Simulation summary

With RPBE//rev-vdW-DF2, we obtain for the reaction Ir(CH2CHCHCH2)(Cp)* → Ir(cyclo[CCHCHCHCH])(CH2CHCHCH2)* + H* on Ir(111) precovered with 1.9 (Cp) per nm² (1.61 nm² cell) (remark: the layer has a lower arrangement that the search missed; the reactant is unbound in this method, so this means little) an Ea from the adsorbed reactant of 0.76 eV. Calculations on AlCl3 on Al/Co-terminated CoAl(110) with 14.3 preadsorbed Al atoms/nm² (0.91 nm² cell) with r2SCAN+rVV10//rev-vdW-DF2 (remark: the same calculation in rev-vdW-DF2 missed its lab check on clean surfaces; the slab's lower magnetic state isn't used) yield an adsorbate binding energy (negative = attractive) of -2.36 eV. Calculations on gallium substituting for calcium (Ga_Ca) in α-calcium fluoride with r2SCAN yield a shortest Ga–F separation, defect charge -3 of 2.41 Å and an off-centre displacement of the Ga atom at charge -3 of 0.82 Å. Calculations on the etch step (*Br)(*OH)GaBr2 → the surface without it + GaBr3(g) (GaBr3 leaving; once the site has reacted with 3 HBr) on unterminated a-InGaZnO4 slab (at the Ga that starts bonded to O at 1.93, Br at 2.28, Br at 2.28 and Br at 2.39 Å, whose 1.93 Å bond breaks, 1.16 nm² cell) with r2SCAN+rVV10 (remark: not checked against measurements; one patch of a glass that a learned potential made) yield a ΔE_rxn (to separated products) of 2.33 eV and a desorption energy of the gas-phase product of 2.27 eV. Calculations on the reaction Al(CH3)3(g) → Al(CH3)2* + CH3* (dissociative adsorption; Al(CH3)2 goes to the Ga atom and CH3 to the As atom) at two top atoms that face each other across a trough (bare Ga and bare As) on clean (110)-oriented GaAs surface (1.35 nm² cell) with r2SCAN+rVV10 yield a ΔE_ZPE of the intrinsic activation barrier (adsorbed state → TS) of -0.03 eV, a zero-point correction to ETS, with the separated reactants as the zero of energy of 0.01 eV, a zero-point energy correction to the adsorption energy before reaction of 0.04 eV and a ZPE correction to the reaction energy, separated reactants → product of 0.05 eV. With HISS, we obtain for substitutional As on the Ga site near the interface of HfO2 on GaAs(110) (1.1 Å into the GaAs from interface 2, the lower (110) face of GaAs against HfO2, at a site bonded to 3 As + 1 O) (remark: one site in one model; includes a wider rearrangement of the stack; the defect moves or rebonds away from this site; not converged with the cell's size; the same calculation in HSE06 missed its lab check) a Hubbard U of the defect level, U_eff, with q = -1 as the middle charge state of -0.62 eV, a Hubbard U of the defect level, U_eff, with q = -2 as the middle charge state of 0.78 eV and a Hubbard U of the defect level, U_eff, with q = -3 as the middle charge state of 0.04 eV. Calculations on ZnSe (F-43m) (in shear on (111) along [11-2], other stresses relaxed) with r2SCAN yield a volume strain εV under 21% applied shear strain of -1.3 %, a volume strain εV under 24.5% applied shear strain of -1.8 %, a volume strain εV under 28% applied shear strain of -2.3 %, a volume strain εV under 31.5% applied shear strain of -3.0 %, a volume strain εV under 35% applied shear strain of -3.7 % and a volume strain εV under 38.5% applied shear strain of -4.4 %. With HSE06, we obtain for tantalum substituting for aluminum (Ta_Al) in aluminum nitride (charge 0, spin 1, about C3v symmetry, nucleus: N with 3 Al at 1.87 to 1.88 Å and 1 Ta at 2.21 Å, 2.21 Å from the atom with the most spin) an isotropic hyperfine parameter A_iso of ¹⁴N of -2.96 MHz, a ¹⁴N anisotropic hyperfine constant b (A∥ = a + 2b) of -0.86 MHz, a ¹⁴N quadrupole coupling constant e²qQ/h of 0.47 MHz, an electric field gradient asymmetry parameter of 0.00, an integrated spin magnetization in the atom's Voronoi volume of 0.082 electrons and an integrated s spin density inside the atomic PAW sphere of -0.002 electrons. Calculations on interstitial Fe in wurtzite GaN (P63mc) (charge +1, 3 unpaired electrons, no free-carrier scattering, 1e20 defects/cm³, averaged over directions) with HSE06 (partly with r2SCAN force constants) + T-matrix and Boltzmann transport (remark: the same calculation in r2SCAN missed its lab check on dopants that give free carriers; the defect's scattering is probably a little low; leaves out scattering by the defect's spin or reorientation) yield a 200 K lattice thermal conductivity of 168 W/(m K), a 400 K lattice thermal conductivity of 88.9 W/(m K) and a 600 K lattice thermal conductivity of 63.4 W/(m K). With r2SCAN, we obtain for an isolated 1.08 nm thick (0001) slab of osmium (P6_3/mmc) (5 atomic layers, with 7.7 N atoms/nm² adsorbed in an ordered layer on the top face) (remark: not checked against measurements) an E_ads per N atom (vs. ½ N2, negative = exothermic, ZPE excluded) of -0.76 eV. Calculations on anatase TiO2 (I41/amd) with Cl on 0.781% of the O sites (4.6×10²⁰ cm⁻³) (periodic array of neutral dopants, at the undoped r2SCAN lattice, site symmetry m, no spin-orbit coupling) with LAK on r2SCAN geometries (remark: not checked against measurements; another form is close in energy, and other methods may prefer it) yield a free electrons per dopant of 1. Calculations on Pca2₁ HfO2 with Ba on 3.12% and Mo on 3.12% of the cation sites (stress-free, one quasi-random Hf30BaMoO64 cell, uniform polarization reversal with oxygen crossing the cation planes, through Pbcm) with r2SCAN+rVV10 yield an average anion displacement relative to the cations of 0.698 Å and a path-averaged Z* per anion of -2.04 e. Calculations on an ordered alloy with Bi substituting for 1 of 16 Cu atoms in copper (Fm-3m) (neutral Cu15Bi cell of symmetry Im-3m, in tension along [110], other stresses relaxed) with r2SCAN yield a separation of the neighboring copper atoms pulled apart most under tensile loading to 7.5% strain of 2.753 Å, a separation of the neighboring copper atoms pulled apart most under tensile loading to 8.1% strain of 2.778 Å, a separation of the neighboring copper atoms pulled apart most under tensile loading to 8.8% strain of 2.801 Å and a separation of the neighboring copper atoms pulled apart most under tensile loading to 10% strain of 2.850 Å. With HSE06, we obtain for S migration by the interstitial mechanism in cubic BAs (F-43m) (path: the lowest for long-range travel, charge 0) (remark: an unconfirmed saddle; not checked against measurements) an activation barrier for hopping of 1.18 eV, a migration volume ΔVm = ∂Em/∂P of 2.8 Å^3, a rate of change of the diffusion barrier with equibiaxial tensile strain in the (001) plane, lowest value over orientations of -53 meV/%, a highest slope of migration energy vs. tensile biaxial strain in the (001) plane among hop orientations of -11 meV/%, a lowest (signed) strain coefficient of the migration energy among orientations, under uniaxial tension along [110] of -161 meV/% and a highest change in migration barrier per unit tensile strain over all orientations, uniaxial stress along [110] of 151 meV/%. With r2SCAN, we obtain for an O atom (bonded to 2 Ga and 1 Zn; 3.06 Å from the defect) at an O vacancy (charge +2; the missing O was bonded to 1 In, 2 Ga and 1 Zn; nearest metals In at 2.4 Å, Ga at 2.5 Å, Zn at 2.7 Å, Ga at 2.8 Å and Zn at 3.2 Å) in amorphous In-Ga-Zn-O (In:Ga:Zn = 1:4:1) (remark: such values missed their lab check; a learned potential made the glass; includes a lasting rearrangement of the glass) a ¹⁷O quadrupole coupling constant (C_Q) of 5.37 MHz and a quadrupolar asymmetry parameter ηQ of 0.53. With ωB97M-V/SMD//B3LYP-D4, we obtain for the aqueous oxidation of the Si-P bond of SiH2(OH)-PH2 (a cluster model of phosphorus-doped silicon) by H2O2 with NH3 (3 further explicit waters, etchant at 1 mol/L, its parts already together, multistep oxidation) (remark: this method missed its lab check) a ΔG(separated reactants → reactant complex) at 25 °C of 19.7 kJ/mol, a free energy of the Si–O bond-forming transition state TS1 relative to the isolated reactants at 25 °C of 52.2 kJ/mol, a free energy of the adduct intermediate relative to the isolated reactants at 25 °C of 25.7 kJ/mol, a Gibbs energy at 25 °C of the 2nd TS (forming bond P–O, breaking bonds Si–P and O–O, one hydrogen transfer) minus that of the separated reactants of 55.0 kJ/mol and a G_rel of the product complex (25 °C, reference: infinitely separated reactants) of -370.0 kJ/mol. With rev-vdW-DF2, we obtain for solid V(acac)3 (molecular crystal, space group P21/c) (remark: this method missed its lab check on differences between like compounds; melting and decomposition are ignored; this method overstates metal-organics' vapor pressures, on average over tenfold; the crystal's vibrations may need more k-points; this functional's sublimation energies depend on the pseudopotentials) a log10(p_vap/Pa) at 25 °C of -4.3, a log10(p_vap/Pa) at 100 °C of 0.4, a log10(p_vap/Pa) at 150 °C of 2.6, a log10(p_vap/Pa) at 200 °C of 4.3 and a solid–vapour equilibrium temperature at 1 Torr of 411 K. With PBEsol on HSE06 geometries, we obtain for the complex formed by titanium substituting for magnesium and nitrogen substituting for oxygen (Ti_Mg–N_O) in magnesium oxide (charge 0, spin 1/2, about C4v symmetry, nucleus: O with 5 Mg at 2.09 to 2.14 Å and 1 Ti at 2.13 Å, 2.13 Å from the atom with the most spin, mean of 4 alike) an isotropic part of the ¹⁷O hyperfine tensor of 2.32 MHz, an axial component of the ¹⁷O hyperfine tensor, (A∥ − A_iso)/2 of -4.08 MHz, a ¹⁷O NQCC of -0.66 MHz and an integrated spin magnetization in the atom's Voronoi volume of 0.033 electrons. Calculations on a bilayer of BiTeCl (Te-Bi-Cl from the bottom) on BiTeCl (Cl-Bi-Te from the bottom) in AcB CbA stacking (sites lettered from the bottom, anions in capitals) with LDA (remark: not checked against measurements) yield a computed Eg of 1.26 eV. Calculations on a Zn atom (neighbours O at 1.92, 2.00 and 2.06 Å; H at 1.59 Å; nearest metal Ga at 2.83 Å; 1.59 Å from the defect) at an O vacancy holding two H (charge 0; as two H on metals; the missing O was bonded to 2 Ga and 1 Zn; nearest metals Ga at 1.8 Å, Ga at 1.9 Å, Zn at 2.4 Å, Zn at 2.6 Å and Ga at 3.4 Å) in amorphous Ga-Zn mixed oxide with a molar Ga-to-Zn ratio of 1:1 with LAK ΔSCF on r2SCAN geometries (remark: not checked against measurements; a learned potential made the glass; includes a lasting rearrangement of the glass) yield a XPS chemical shift ΔEb of the Zn 2p level relative to its mean in the defect-free film of 0.47 eV. With ωB97M(2) with measured sublimation enthalpies and rev-vdW-DF2's formation energy of the solid, we obtain for the reaction TiCl4(gas) + 6 SiH2I2(gas) ⟶ TiSi2(solid) + 4 SiClI3(gas) + 6 H2(gas) (remark: the same calculation in ωB97M-V missed its lab check) a change in enthalpy on reaction, ΔH, at 298 K of -0.87 eV. With r2SCAN, we obtain for an O atom (bonded to 3 In; 2.54 Å from the defect) at an O vacancy holding one H (charge -1; as H on metal; the missing O was bonded to 4 In; nearest metals In at 1.9 Å, In at 2.2 Å, In at 2.4 Å, In at 2.4 Å and In at 3.4 Å) in a-In2O3 (remark: such values missed their lab check; a learned potential made the glass; it may ionize in a larger cell; metals trap two of the electrons, and in HSE06 such forms are almost never as stable as charge +1; includes a lasting rearrangement of the glass) a ¹⁷O quadrupole coupling constant (C_Q) of 5.23 MHz and a quadrupolar asymmetry parameter ηQ of 0.41. Calculations on interstitial O near the interface of amorphous Al2O3 on monolayer MoS2 (2.1 Å into the amorphous Al2O3 from interface 1, bonded to 1 Al + 1 O at charge +2, bonded to 2 Al + 1 H at charge -2, Fermi level at the VBM of monolayer MoS2, against O2 molecules) with HISS (remark: one site in one model; its depth differs with its charge; not checked against measurements) yield a formation energy for a defect charge of +1 of 1.36 eV. Calculations on the reaction HF(g) → HF(surface, split or whole) on initially bare WO3(001) (monoclinic phase) + 3.7 HF/nm² adsorbed (1.08 nm² cell) with HSE06//r2SCAN+rVV10 (remark: not checked against measurements) yield an average reaction energy from zero to this coverage of -0.62 eV and an average reaction energy from 2.8 per nm² to this coverage of -0.70 eV.